Simulation summary

compound  space group  method  result
TiTaZn4  Pmmm  DFT-r2SCAN  mean Bader basin volume V_Bader of Ti 11.8 Å³; mean Bader basin volume V_Bader of Ta 16.4 Å³; mean Bader basin volume V_Bader of Zn 15.4 Å³
orthorhombic SrPd2Ge  Pmmn  DFT-r2SCAN  mean Bader basin volume V_Bader of Sr 20.1 Å³; mean Bader basin volume V_Bader of Pd 23.1 Å³; mean Bader basin volume V_Bader of Ge 21.2 Å³
monoclinic Gd4N2Se2S  C2/m  DFT-r2SCAN  mean Bader basin volume V_Bader of Gd 17.2 Å³; mean Bader basin volume V_Bader of N 18.1 Å³; mean Bader basin volume V_Bader of Se 37.0 Å³; mean Bader basin volume V_Bader of S 27.2 Å³
tetragonal TiAg4  I4/m  DFT-r2SCAN  mean Bader basin volume V_Bader of Ti 11.5 Å³; mean Bader basin volume V_Bader of Ag 18.4 Å³
tetragonal ZrVPt6  P4/mmm  DFT-r2SCAN  mean Bader basin volume V_Bader of Zr 11.3 Å³; mean Bader basin volume V_Bader of V 9.4 Å³; mean Bader basin volume V_Bader of Pt 17.3 Å³
rhombohedral Li3Ho3ZrS8  R-3m  DFT-r2SCAN  mean Bader basin volume V_Bader of Li 3.9 Å³; mean Bader basin volume V_Bader of Ho 14.9 Å³; mean Bader basin volume V_Bader of Zr 12.3 Å³; mean Bader basin volume V_Bader of S 30.9 Å³
Ni8CuB2  C2/m  DFT-r2SCAN  mean Bader basin volume V_Bader of Ni 10.4 Å³; mean Bader basin volume V_Bader of Cu 11.0 Å³; mean Bader basin volume V_Bader of B 7.0 Å³
orthorhombic LaZn5  Cmmm  DFT-r2SCAN  mean Bader basin volume V_Bader of La 23.0 Å³; mean Bader basin volume V_Bader of Zn 18.2 Å³
rhombohedral Ba4HfS6  R-3c  r2SCAN+rVV10  mean Bader basin volume V_Bader of Ba 27.1 Å³; mean Bader basin volume V_Bader of Hf 12.3 Å³; mean Bader basin volume V_Bader of S 31.6 Å³
monoclinic Ca4Pd2Ga3  C2/m  DFT-r2SCAN  mean Bader basin volume V_Bader of Ca 16.9 Å³; mean Bader basin volume V_Bader of Pd 28.2 Å³; mean Bader basin volume V_Bader of Ga 30.3 Å³
Ti7In3  C2/m  DFT-r2SCAN  mean Bader basin volume V_Bader of Ti 15.1 Å³; mean Bader basin volume V_Bader of In 26.4 Å³
monoclinic Li4NiGeO6  C2  r2SCAN+U  mean Bader basin volume V_Bader of Li 2.8 Å³; mean Bader basin volume V_Bader of Ni 6.6 Å³; mean Bader basin volume V_Bader of Ge 6.0 Å³; mean Bader basin volume V_Bader of O 12.3 Å³
monoclinic YRuZn2  P2_1/m  DFT-r2SCAN  mean Bader basin volume V_Bader of Y 15.4 Å³; mean Bader basin volume V_Bader of Ru 22.1 Å³; mean Bader basin volume V_Bader of Zn 16.5 Å³
Ba2RuNbO6  Fm-3m  DFT-r2SCAN  mean Bader basin volume V_Bader of Ba 20.8 Å³; mean Bader basin volume V_Bader of Ru 11.4 Å³; mean Bader basin volume V_Bader of Nb 9.0 Å³; mean Bader basin volume V_Bader of O 11.8 Å³
monoclinic Zr6C3O2N  C2/m  DFT-r2SCAN  mean Bader basin volume V_Bader of Zr 11.9 Å³; mean Bader basin volume V_Bader of C 14.0 Å³; mean Bader basin volume V_Bader of O 12.3 Å³; mean Bader basin volume V_Bader of N 13.4 Å³
Cr3Si-type Mo3Pt  -  DFT-r2SCAN  mean Bader basin volume V_Bader of Mo 14.3 Å³; mean Bader basin volume V_Bader of Pt 18.9 Å³
hexagonal CaNi3B2  P6_422  DFT-r2SCAN  mean Bader basin volume V_Bader of Ca 11.3 Å³; mean Bader basin volume V_Bader of Ni 11.9 Å³; mean Bader basin volume V_Bader of B 8.6 Å³
monoclinic Ca2InGa2  C2/m  DFT-r2SCAN  mean Bader basin volume V_Bader of Ca 15.8 Å³; mean Bader basin volume V_Bader of In 30.2 Å³; mean Bader basin volume V_Bader of Ga 31.4 Å³
BaFeAl4  Pmma  DFT-r2SCAN  mean Bader basin volume V_Bader of Ba 28.5 Å³; mean Bader basin volume V_Bader of Fe 31.0 Å³; mean Bader basin volume V_Bader of Al 16.8 Å³
tetragonal Rh2NiAl  P4/mmm  DFT-r2SCAN  mean Bader basin volume V_Bader of Rh 17.9 Å³; mean Bader basin volume V_Bader of Ni 10.3 Å³; mean Bader basin volume V_Bader of Al 5.0 Å³
Ca2WO5  Pnma  DFT-r2SCAN  mean Bader basin volume V_Bader of Ca 12.1 Å³; mean Bader basin volume V_Bader of W 8.5 Å³; mean Bader basin volume V_Bader of O 13.7 Å³
orthorhombic Zr2Sb  Pnma  DFT-r2SCAN  mean Bader basin volume V_Bader of Zr 18.7 Å³; mean Bader basin volume V_Bader of Sb 30.8 Å³
tetragonal ordered LaPd2Sn0.5Ge1.5  P-4m2  DFT-r2SCAN  mean Bader basin volume V_Bader of La 22.0 Å³; mean Bader basin volume V_Bader of Pd 20.7 Å³; mean Bader basin volume V_Bader of Sn 20.8 Å³; mean Bader basin volume V_Bader of Ge 18.4 Å³
monoclinic ScFe2Pd8  C2/m  DFT-r2SCAN  mean Bader basin volume V_Bader of Sc 9.8 Å³; mean Bader basin volume V_Bader of Fe 10.8 Å³; mean Bader basin volume V_Bader of Pd 16.5 Å³
tetragonal Hf5Rh4Pd  P4/mmm  DFT-r2SCAN  mean Bader basin volume V_Bader of Hf 13.5 Å³; mean Bader basin volume V_Bader of Rh 21.2 Å³; mean Bader basin volume V_Bader of Pd 21.7 Å³
tetragonal Nb2Ge  I4/mcm  DFT-r2SCAN  mean Bader basin volume V_Bader of Nb 16.7 Å³; mean Bader basin volume V_Bader of Ge 17.7 Å³
orthorhombic SrAg10In2  Fmmm  DFT-r2SCAN  mean Bader basin volume V_Bader of Sr 19.7 Å³; mean Bader basin volume V_Bader of Ag 20.2 Å³; mean Bader basin volume V_Bader of In 20.1 Å³
monoclinic Cr3RuRh6  P2_1/m  DFT-r2SCAN  mean Bader basin volume V_Bader of Cr 10.0 Å³; mean Bader basin volume V_Bader of Ru 14.0 Å³; mean Bader basin volume V_Bader of Rh 15.2 Å³
tetragonal NbW4Si10  I4/mmm  DFT-r2SCAN  mean Bader basin volume V_Bader of Nb 13.3 Å³; mean Bader basin volume V_Bader of W 15.3 Å³; mean Bader basin volume V_Bader of Si 13.0 Å³
monoclinic NiC4O4·4H2O  C2/c  r2SCAN+U+rVV10  mean Bader basin volume V_Bader of Ni 8.8 Å³; mean Bader basin volume V_Bader of H 1.8 Å³; mean Bader basin volume V_Bader of C 7.2 Å³; mean Bader basin volume V_Bader of O 16.4 Å³
orthorhombic ZrAgB  Cmcm  DFT-r2SCAN  mean Bader basin volume V_Bader of Zr 13.3 Å³; mean Bader basin volume V_Bader of Ag 19.0 Å³; mean Bader basin volume V_Bader of B 11.0 Å³
tetragonal ordered AuIn1.5Ga0.5  P-4m2  DFT-r2SCAN  mean Bader basin volume V_Bader of Au 26.1 Å³; mean Bader basin volume V_Bader of In 21.5 Å³; mean Bader basin volume V_Bader of Ga 18.8 Å³